Computed values

We ran PBE on In substituting for W (site 2 of 2) in WN (P63/mmc) (1 in 16) and found that its energy of substitution is 2.09 eV.

When a neutral hydrogen vacancy (V_H) (12-fold site) in H3ISr2 (#164) (supercell size: 24 atoms) is calculated with PBE, the average outward displacement of the defect's nearest neighbors is -0.010 angstrom and the maximum atomic displacement in the host lattice is 0.059 angstrom.

We ran PBEsol on a film with its surfaces parallel to the (100) planes of AuRbS (thickness ≈ 10 Å, In substituted for the outermost Au) and found that its electron work function is 4.55 eV.

When the (010) face of NbV (#65) (18.6 Å thick) is calculated with PBE, the electron work function is 4.52 eV.

We ran PBEsol on the (100) surface of TaW (C2/m) (6.4 Å film) and found that its specific surface energy is 3.85 J/m2.

When Al12NbTa2Ti (#47) is calculated with AM05 (remark: doubtful: the average over energy may be far from the value at the Fermi level itself, and can even change the other way), the density of states N(E) averaged over approximately EF ± 0.4 eV is 0.249 states/eV per atom.

When the (111) face of gray tin (tin) (11.3 Å thick hydrogen-passivated film) is calculated with PBEsol, the film thickness t between the outermost non-hydrogen atom centers is 8.350 angstrom and the d_min (non-H atoms only) is 2.812 angstrom.

When WMoN2 (P3m1) is calculated with PBEsol, the lattice parameter along the a axis is 2.906 angstrom, the cell parameter along the c axis is 6.321 angstrom, the ρ_calc is 11.06 g/cm³, the ⟨dNN⟩ is 1.980 angstrom and the shortest interatomic distance d_min is 1.974 angstrom.

We ran PBE on AlGaO3 (#8) and found that its mean atomic volume is 10.4 A^3/atom.

We ran PBE on a neutral H interstitial in θ-Al2O3 (C2/m) (30-atom cell) and found that its maximum atomic displacement in the host lattice is 0.072 angstrom.

When a neutral gallium antisite on the antimony site (Ga_Sb) (site 3 of 5) in ordered In0.2Ga0.8Sb (#8) (30-atom cell, μi = μi(pure element)) is calculated with PET-OMAD-S (machine-learned potential), the formation energy is 1.22 eV.

When the (110) face of chalcopyrite magnesium silicon nitride (8.2 Å thick) is calculated with PBEsol, the specific surface energy is 2.22 J/m2.

When the (010) face of ordered Sn0.5Ge0.5O2 (#14) (4.9 Å thick) is calculated with MACE-MPA-0 (machine-learned potential), the specific surface energy is 1.07 J/m2.

When a free-standing 2D crystal of Hf3S9SeZr2 (#8) (1 layer thick) is calculated with rVV10, the electron affinity χ is 5.30 eV.

We ran PBE on hexagonal tungsten trioxide (#191) and found that its electron effective mass m* is 0.26 m_0. Experimentally, WO3 (P21/c) has an electron mass of 0.9 m_e (298 K, approximate value).

We ran PBEsol on iron replacing copper (Fe_Cu) in Au3Cu (#123) (substituted fraction x = 1/8) and found that its lattice parameter along the a axis is 2.865 angstrom, its cell parameter along the c axis is 7.610 angstrom, its ⟨d⟩ from the doped site to its 12 NNs is 2.728 angstrom and its relative change in volume per atom is 0.264 %.